First-principles data

Hf2VPtSi4 (space group Pm), +2% uniaxial strain along [100] by SCAN → DOS within ~0.2 eV of EF 0.463 states/eV per atom
C2 Ge2 Nb1 Zr3 (space group Cmm2) by TPSS → DOS within ~0.2 eV of EF 0.547 states/eV per atom
FeSi (space group Pm-3m) by LDA (remark: doubtful) → DOS within ~0.2 eV of EF 0.223 states/eV per atom
C1 N3 Nb2 Ta2 (space group P6̄m2), under biaxial strain of +1.6% in the (0001) plane by PW91 (remark: doubtful) → DOS within ~0.2 eV of EF 0.393 states/eV per atom
TaMoC2 (space group P4/mmm), +1% uniaxial strain along [110] by r2SCAN+D3(BJ) → DOS within ~0.2 eV of EF 0.445 states/eV per atom, energy difference ΔE with respect to the unstrained lattice 2.105 meV per atom, uniaxial stress (+ tensile, − compressive) 6.496 GPa
Mo1 Re1 S4 (space group P6̄m2), P = 6 GPa by optB88-vdW → DOS within ~0.2 eV of EF 0.580 states/eV per atom
ordered Sn₀.₅Ge₀.₅ (space group Pmm2), -3% [010] uniaxial strain by LDA+SOC → DOS within ~0.2 eV of EF 0.110 states/eV per atom
Au1 Cs2 F4 (space group I4/mmm), under biaxial strain of +2.4% in the (001) plane by LDA → DOS within ~0.2 eV of EF 0.323 states/eV per atom
Au4 Ga1 Pb1 (space group R3) by revPBE+D3(BJ) → DOS within ~0.2 eV of EF 0.360 states/eV per atom
Mo1 Nb1 Si6 W1 (space group Fmm2), under biaxial strain of +1.2% in the (001) plane by PBE → DOS within ~0.2 eV of EF 0.300 states/eV per atom, energy difference ΔE with respect to the unstrained lattice 6.005 meV per atom, direction-averaged in-plane stress σip (positive for tension) 5.740 GPa
C2 Ta1 V1 (space group R3̄m), +1.5% [0001] uniaxial strain by PBEsol → DOS within ~0.2 eV of EF 0.401 states/eV per atom, average electron speed at the Fermi level 4.964 10⁵ m/s, energy difference ΔE with respect to the unstrained lattice 3.099 meV per atom, uniaxial stress (+ tensile, − compressive) 7.227 GPa
Ag1 In2 Ni1 (space group F4̄3m) by PBE → DOS within ~0.2 eV of EF 0.387 states/eV per atom, average electron speed at the Fermi level 6.926 10⁵ m/s
Fe1 Ru1 (space group R3̄m) by PBEsol (remark: not the ground state) → DOS within ~0.2 eV of EF 1.222 states/eV per atom, average electron speed at the Fermi level 3.939 10⁵ m/s, spin polarization near the Fermi level 3.99 %
Al2 Ga1 Ge1 Mn2 (space group P4mm), under biaxial strain of +1.6% in the (001) plane by PBE → DOS within ~0.2 eV of EF 0.329 states/eV per atom, spin polarization near the Fermi level -12.27 %, largest single-site spin moment (m_max) 1.989 Bohr magnetons, energy difference ΔE with respect to the unstrained lattice 5.196 meV per atom, direction-averaged in-plane stress σip (positive for tension) 3.469 GPa
AgAl3 (space group I4/mmm) by PBE → DOS within ~0.2 eV of EF 0.331 states/eV per atom, average electron speed at the Fermi level 13.41 10⁵ m/s
cubic Laves phase LuAl₂ (space group Fd3̄m), under biaxial strain of +0.75% in the (001) plane by PBEsol → DOS within ~0.2 eV of EF 0.591 states/eV per atom